{"formula": "tetragonal HfSnO4", "sg": "P-4m2", "case": "pressurized to 6 GPa", "xc": "r²SCAN", "mean atomic volume [A^3/atom]": 10.9}
{"formula": "monoclinic ordered Sn0.75Si0.25SSe", "sg": "P2/m", "case": "(100) in-plane biaxial strain of +0.75%", "xc": "r²SCAN+D3(BJ)", "mean atomic volume [A^3/atom]": 23.9}